First-principles data

According to MS-B86bl, Hf_Ta in double perovskite TaYSr2O6 (on 1 of 4 sublattice sites) has a total spin magnetic moment of the cell of 1 μ_B and a max. atomic spin moment ms of 0.125 μ_B.

At the BLYP level, Sn_Al (site 4 of 6) in ordered Ga0.25Al0.75As (R3m) (on 1 of 18 sublattice sites) (remark: doubtful) shows a total spin magnetic moment of the cell of 0.302 μ_B and a max. atomic spin moment ms of 0.052 μ_B.

At the r²SCAN+D3(BJ) level, Va_Sc[0] in TaScO4 (P2/m) (24-atom simulation cell) shows a total spin magnetic moment of the cell of 3 μ_B and a max. atomic spin moment ms of 0.398 μ_B.

At the WC level, Sr_La in ScLaB2O6 (R-3) (on 1 of 4 sublattice sites) (remark: doubtful: the moment doesn't fit the electron count, so bands are partly filled on this k-mesh) shows a total spin magnetic moment of the cell of 0.899 μ_B and a max. atomic spin moment ms of 0.043 μ_B.